{"compound": "stannite SnBeCu2S4", "system": "(001) facet", "method": "r²SCAN+rVV10", "remark": "may be polar", "surface energy [J/m²]": 1.47}
{"compound": "hexagonal Ga3Y", "space_group": "P6_3/mmc", "system": "(30-31) facet", "method": "r2SCAN", "surface energy [J/m²]": 1.07}
{"compound": "Ni4GaGe3", "space_group": "Pmc21", "system": "(150) surface, no spin", "method": "r2SCAN", "surface energy [J/m²]": 1.36}
{"compound": "La3Sb2O", "space_group": "Pnma", "system": "(101) surface", "method": "r²SCAN+rVV10", "surface energy [J/m²]": 0.84}
{"compound": "Li4Sn3", "space_group": "Immm", "system": "(015) surface", "method": "r2SCAN", "surface energy [J/m²]": 0.55}
{"compound": "rhombohedral Zr2AsS", "space_group": "R3m", "system": "(01-12) facet", "method": "r2SCAN", "surface energy [J/m²]": 0.85}
{"compound": "Sc5MgIn3", "space_group": "P63/mcm", "system": "(0001) surface", "method": "PBEsol", "surface energy [J/m²]": 1.34}
{"compound": "monoclinic TiNiPr2O6", "space_group": "P2_1/c", "system": "(111) facet", "method": "r²SCAN+U", "surface energy [J/m²]": 1.31}
{"compound": "orthorhombic indium titanate (In2TiO5)", "space_group": "Pnma", "system": "(100) facet", "method": "r2SCAN", "surface energy [J/m²]": 1.01}
{"compound": "monoclinic Fe11Mo6C5", "space_group": "C2/m", "system": "(31-1) facet", "method": "r2SCAN", "surface energy [J/m²]": 2.66}
{"compound": "tetragonal Sn4Mn", "space_group": "I4/mmm", "system": "(001) facet", "method": "r²SCAN+rVV10", "surface energy [J/m²]": 0.77}
{"compound": "triclinic Ir2Co13", "space_group": "P-1", "system": "(1-21) facet", "method": "r2SCAN", "surface energy [J/m²]": 2.28}
{"compound": "Zr4BN", "space_group": "Cmmm", "system": "(010) surface", "method": "r2SCAN", "surface energy [J/m²]": 1.95}
{"compound": "Sc3PbB", "space_group": "Pm-3m", "system": "(110) surface", "method": "r2SCAN", "surface energy [J/m²]": 1.62}
{"compound": "orthorhombic La4S3", "space_group": "Cmmm", "system": "(201) facet", "method": "r2SCAN", "surface energy [J/m²]": 0.65}
{"compound": "As4O5Cl2", "space_group": "P21/c", "system": "(10-1) surface", "method": "r²SCAN+rVV10", "remark": "perhaps lowered by a distortion", "surface energy [J/m²]": 0.12}
{"compound": "CaLuHg6", "space_group": "P-6m2", "system": "(11-20) surface", "method": "r2SCAN", "remark": "perhaps lowered by a distortion", "surface energy [J/m²]": 0.62}
{"compound": "cubic zinc aluminum sulfide (ZnAl2S4)", "space_group": "Fd-3m", "system": "(310) facet", "method": "r2SCAN", "surface energy [J/m²]": 0.71}
{"compound": "monoclinic Al3ZnSr2", "space_group": "Cm", "system": "(001) facet", "method": "PBEsol", "surface energy [J/m²]": 0.61}
{"compound": "monoclinic Sr2SiS4", "space_group": "P2_1", "system": "(011) facet", "method": "r2SCAN", "surface energy [J/m²]": 0.35}
{"compound": "rhombohedral AlSiS", "space_group": "R-3m", "system": "(0001) facet", "method": "r2SCAN", "surface energy [J/m²]": 0.03}
{"compound": "TiTa2Mo", "space_group": "Immm", "system": "(011) surface", "method": "r2SCAN", "surface energy [J/m²]": 2.54}
{"compound": "monoclinic Pb4KS5", "space_group": "C2/m", "system": "(101) facet", "method": "r²SCAN+rVV10", "surface energy [J/m²]": 0.34}
{"compound": "tetragonal ZnPd5P", "space_group": "P4/mmm", "system": "(100) facet", "method": "r2SCAN", "surface energy [J/m²]": 1.52}
{"compound": "trigonal InVNbC", "space_group": "P-3m1", "system": "(10-12) facet", "method": "PBEsol", "surface energy [J/m²]": 2.13}
{"compound": "tetragonal ZnAg2GeTe4", "space_group": "I-4", "system": "(213) facet", "method": "r2SCAN", "remark": "may be polar", "surface energy [J/m²]": 0.37}
{"compound": "monoclinic AlGaTe3", "space_group": "Cc", "system": "(110) facet", "method": "r2SCAN", "remark": "may be polar", "surface energy [J/m²]": 0.42}
{"compound": "monoclinic CdAg2GeTe2Se2", "space_group": "C2", "system": "(201) facet", "method": "r²SCAN+rVV10", "surface energy [J/m²]": 0.42}
{"compound": "rhombohedral Al2SrAs2O7", "space_group": "R32", "system": "(10-11) facet", "method": "r2SCAN", "remark": "may be polar", "surface energy [J/m²]": 1.33}
{"compound": "tetragonal MgCu2GeTe4", "space_group": "I-42m", "system": "(110) facet", "method": "r²SCAN+rVV10", "remark": "may be polar", "surface energy [J/m²]": 0.55}
{"compound": "monoclinic V4Nb3TaO20", "space_group": "Pm", "system": "(101) facet", "method": "r2SCAN", "surface energy [J/m²]": 0.88}
{"compound": "trigonal Mn3TaHf2", "space_group": "P-3m1", "system": "(10-10) facet, no spin", "method": "PBEsol", "surface energy [J/m²]": 2.97}